First-principles data

CH3C(C)CC(CH3)CHO_ads on ruthenium (10-11) | optB88-vdW//rev-vdW-DF2 (remark: the same calculation in rev-vdW-DF2 missed its lab check) | formation energy (against CH4(g), H2O(g) and H2(g)) 4.99 eV